Computed values

In₄N₂AsSb (space group #25) by PET-OMAD-S (machine-learned potential) → softest optical mode frequency at q = 0 (negative if unstable) 48.80 1/cm
ZrNbP₂ (space group #160) by MACE-MPA-0 (machine-learned potential) → softest optical mode frequency at q = 0 (negative if unstable) 115.8 1/cm
YLuV₂O₈ (space group #119) by DFT (PBEsol) → softest optical mode frequency at q = 0 (negative if unstable) 90.07 1/cm, one-third of the trace of the high-frequency dielectric tensor 4.394, directionally averaged long-wavelength refractive index 2.096, Δn (ne − no) 0.202
Mg₂CdHgTe₄ (space group #156), +2% biaxial strain in (0001), no Poisson relaxation by hybrid DFT (HSE06) → softest optical mode frequency at q = 0 (negative if unstable) 24.24 1/cm
CsI₂ (space group #12) by DFT (r2SCAN) → softest optical mode frequency at q = 0 (negative if unstable) 14.29 1/cm, one-third of the trace of the high-frequency dielectric tensor 4.059, directionally averaged long-wavelength refractive index 2.015
Al₂Te₅ (space group #9), lattice fixed to that of In₂Te₅ by rVV10 → softest optical mode frequency at q = 0 (negative if unstable) 15.61 1/cm
Ir₂SbAsSe₂ (space group #4), -1.5% strain applied along the [001] axis by DFT (PBEsol) → softest optical mode frequency at q = 0 (negative if unstable) 105.5 1/cm, one-third of the trace of the high-frequency dielectric tensor 17.88, directionally averaged long-wavelength refractive index 4.228
stannite Cu₂CdGeSe₄ (space group #121), -3.6% isotropic strain within the (001) plane by GAM → softest optical mode frequency at q = 0 (negative if unstable) 46.90 1/cm
LiGaF₄ (space group #65) by DFT (PBEsol) → softest optical mode frequency at q = 0 (negative if unstable) 73.93 1/cm, one-third of the trace of the high-frequency dielectric tensor 2.235, directionally averaged lattice thermal conductivity κL at 300 K 6.113 W m-1 K-1, isotropic average of the lattice thermal conductivity tensor at 300 K in the absence of isotopic disorder 6.132 W m-1 K-1, directionally averaged long-wavelength refractive index 1.495
RbTlIn₂Cl₄ (space group #10) by PET-OMAD-S (machine-learned potential) → softest optical mode frequency at q = 0 (negative if unstable) -45.24 1/cm
TaNiSi (space group #216), under 10 GPa by DFT (r2SCAN) → softest optical mode frequency at q = 0 (negative if unstable) 258.7 1/cm, electron-phonon coupling parameter 1.329, mean free path of electrons at 300 K 1.507 nm
BaSrPBr (space group #160) by vdW-DF2 → softest optical mode frequency at q = 0 (negative if unstable) 57.29 1/cm
AlBAs2 (space group R3m) by DFT (PBEsol) → softest optical mode frequency at q = 0 (negative if unstable) 84.83 1/cm, directionally averaged lattice thermal conductivity κL at 300 K 56.09 W m-1 K-1, phonon thermal conductivity perpendicular to the c-axis at 300 K 60.33 W m-1 K-1, c-axis κ_lat at 300 K 47.63 W m-1 K-1, isotropic average of the lattice thermal conductivity tensor at 300 K in the absence of isotopic disorder 56.65 W m-1 K-1
LuFClI (space group #160), lattice fixed to that of LaFClI by HSE06+D3(BJ) → softest optical mode frequency at q = 0 (negative if unstable) 41.37 1/cm
CsLaTl₂I₆ (space group #146) by DFT (PBEsol) → softest optical mode frequency at q = 0 (negative if unstable) 20.31 1/cm, one-third of the trace of the high-frequency dielectric tensor 4.219, directionally averaged long-wavelength refractive index 2.054
MgPtAgIn (space group F-43m), on the lattice of MgPtCuIn by DFT (PBEsol) → softest optical mode frequency at q = 0 (negative if unstable) 107.4 1/cm, mean free path of electrons at 300 K 18.85 nm
MnCoTe (space group F-43m), +3% uniaxial strain along [111], other dimensions held by DFT (PBEsol) → softest optical mode frequency at q = 0 (negative if unstable) 171.3 1/cm
Ta₂AuMg (space group #123) by HSEsol → softest optical mode frequency at q = 0 (negative if unstable) 93.40 1/cm
Pb₂SeTe (space group #129) by hybrid DFT (HSE06) → softest optical mode frequency at q = 0 (negative if unstable) -42.71 1/cm
CdY₃N (space group #221) by HSEsol → softest optical mode frequency at q = 0 (negative if unstable) 104.3 1/cm
Zn₃SeTe₂ (space group #119) by Stillinger-Weber (force field) → softest optical mode frequency at q = 0 (negative if unstable) 74.03 1/cm
In₃AlP₄ (space group #160) by DFT (r2SCAN) → softest optical mode frequency at q = 0 (negative if unstable) 47.30 1/cm, directionally averaged lattice thermal conductivity κL at 300 K 31.26 W m-1 K-1, phonon thermal conductivity perpendicular to the c-axis at 300 K 35.41 W m-1 K-1, isotropic average of the lattice thermal conductivity tensor at 300 K in the absence of isotopic disorder 31.41 W m-1 K-1
D019 WIr₃ by hybrid DFT (HSE06) → softest optical mode frequency at q = 0 (negative if unstable) 103.1 1/cm
LiMgLaPd2 (space group I-4m2), -0.8% uniaxial strain along [100] by PET-OMAD-S (machine-learned potential) → softest optical mode frequency at q = 0 (negative if unstable) 73.78 1/cm
LiNbRhIn (space group #216) by PET-MAD-S 1.6+D3(BJ) (machine-learned potential) → softest optical mode frequency at q = 0 (negative if unstable) 183.5 1/cm, directionally averaged lattice thermal conductivity κL at 300 K 9.899 W m-1 K-1, isotropic average of the lattice thermal conductivity tensor at 300 K in the absence of isotopic disorder 9.928 W m-1 K-1
Ca₃Zn₂Ga (space group #123), +1% isotropic strain within the (100) plane by DFT (PBEsol) → softest optical mode frequency at q = 0 (negative if unstable) 83.76 1/cm
CSe (space group #62), under 0.5 GPa by rVV10 → softest optical mode frequency at q = 0 (negative if unstable) -63.47 1/cm
D022 NbAl₃ (space group #139), -2.4% isotropic strain within the (110) plane by MACE-MPA-0 (machine-learned potential) → softest optical mode frequency at q = 0 (negative if unstable) 212.8 1/cm
Ti₅VNiPd (space group #25), +4.5% isotropic strain within the (100) plane by DFT (r2SCAN) → softest optical mode frequency at q = 0 (negative if unstable) 128.1 1/cm
CdSnSiO5 (space group C2/c), -2.4% uniaxial strain along [001], other dimensions held by DFT (r2SCAN) → softest optical mode frequency at q = 0 (negative if unstable) 25.99 1/cm, one-third of the trace of the high-frequency dielectric tensor 3.488, directionally averaged long-wavelength refractive index 1.867
Fe₇Al₂ (space group #164) by MACE-MPA-0 (machine-learned potential) → softest optical mode frequency at q = 0 (negative if unstable) 125.3 1/cm
Bi4O2S2TeSe (space group Cm) by r2SCAN+D3(BJ) → softest optical mode frequency at q = 0 (negative if unstable) 36.40 1/cm